Simulation summary

With r2SCAN meta-GGA, we obtain for alpha-GeS a density ρ of 3.93 g/cm³, an energy above the convex hull of competing phases of 44 meV/atom and a cohesive energy per atom of 3.67 eV/atom. Experiment gives it a density of 4.24 g/cm³ (orthorhombic, single crystal, calculated from X-ray cell) and a cohesive energy of 715 kJ/mol (heats of formation).
With r2SCAN meta-GGA, we obtain for Sr9La6Al6Re2Tc2O35 [C2/m] a density ρ of 6.43 g/cm³, an energy above the convex hull of competing phases of 26 meV/atom and a cohesive energy per atom of 6.24 eV/atom.
Calculations on W19MoSi4 [Pmmm] with r2SCAN meta-GGA yield a ΔEf of 0.05 eV/atom.
With HSE06 hybrid DFT, we obtain for W4Sb2Se11 [P1] a theoretical min. direct gap of 1.90 eV and a theoretical Eg^SOC of 1.40 eV.
With r²SCAN+U, we obtain for Li9Fe6Cr(PO4)8 [Pm] (element: Li) an average lithium binding energy of 4.08 eV, an average voltage for full Li extraction of 4.08 V, a volume expansion on Li insertion, relative to the empty host of 5.6 %, an energy above the convex hull of competing phases for the host emptied of all lithium of 83 meV/atom and a gravimetric energy density as a cathode for Li-ion batteries of 815 Wh/kg.
With r²SCAN+rVV10, we obtain for Cu2SO4 [Fddd] a theoretical min. direct gap of 1.60 eV.
Calculations on Sr2Th4H13 [Pmm2] with r2SCAN meta-GGA yield a volume per atom of 13.4 A^3/atom.
Calculations on MgZrFe4 [F-43m] with r2SCAN meta-GGA yield a ΔEf of -0.04 eV/atom.
Calculations on MgSi7As2 [I-4m2] with r²SCAN+rVV10 yield a volume per atom of 21.3 A^3/atom.
Calculations on Rb2FeAl3 [Pmma] with r2SCAN meta-GGA yield a volume per atom of 35.1 A^3/atom.
Calculations on MnFeBO4 [Pnma] with r²SCAN+U yield an energy above the convex hull of competing phases of 40 meV/atom.
Calculations on Ca3ZrO5 [C2/m] with r2SCAN meta-GGA yield a density ρ of 3.61 g/cm³ and an energy above the convex hull of competing phases of 62 meV/atom.
Calculations on FrAcPo2 [R-3m] with r²SCAN+rVV10 yield a compression modulus of 24 GPa.
Calculations on Fe7Al27N34 [C222] with r2SCAN meta-GGA yield a stabilisation energy of non-collinear magnetic order with respect to the lowest-energy collinear order of 47.5 meV per magnetic atom, an energy lowering due to spin noncollinearity with the structure frozen of 64.0 meV per magnetic atom, a noncoplanar stabilization energy relative to the most stable coplanar or collinear spin configuration of 0.0 meV per magnetic atom, an energy gain of the lowest magnetic state found (collinear or noncollinear) over the trial's own order of 47.5 meV per magnetic atom, an angle between moments on the nearest non-collinearly aligned neighbours of 116 deg and a net magnetic moment per magnetic atom with unconstrained spin directions of 0.23 Bohr magnetons.
With r²SCANh, we obtain for BiCuS2 [Pnma] a theoretical bandgap of 1.35 eV. Experiment gives it a band gap of 1.65 eV (approximate value).
With a photovoltaic cell's simulation (drift-diffusion, with HSE06's gap and AMSET on r²SCAN's bands), we obtain for K2Pb2O3 [I2_13] (light: 450, lifetime: 1, gap: HSE06, bands: semilocal) a power conversion efficiency under 450 nm laser illumination of 39.6 %, an open-circuit voltage under 450 nm laser illumination of 1.30 V, a short-circuit responsivity under a 450 nm laser of 353 mA/W and a fill factor (FF) under a 450 nm laser of 86 %.
With r²SCAN+U, we obtain for pyroxmangite (MnSiO3) [P-1] a shear modulus of 47 GPa and an elastic modulus of 122 GPa.
Calculations on HfInGa2 [I4/mmm] with r2SCAN meta-GGA yield a ΔEf of -0.21 eV/atom.
Calculations on K3OsNb2O6(BO3)2 [Ima2] with HSE06 hybrid DFT yield a volume per atom of 12.8 A^3/atom.
With r2SCAN meta-GGA, we obtain for YRhTiO5 [P2_1] a volume per atom of 11.6 A^3/atom.
With r²SCAN+rVV10, we obtain for MnCoAsF [P4/nmm] (remark: the magnetic order is undecided) a net magnetization of 0.00 μ_B/atom.
Calculations on the (0001) surface of MnHfO3 [R-3] with r2SCAN meta-GGA yield an IP of 4.45 eV.
Calculations on MgCr(CO3)2 [P21/c] with r²SCAN+U+rVV10 yield a ΔEf of -1.98 eV/atom.
Calculations on Fe3Ni3Sb4 [P4/mmm] with r²SCAN+rVV10 (remark: the magnetic order is undecided) yield a net magnetization of 0.79 μ_B/atom.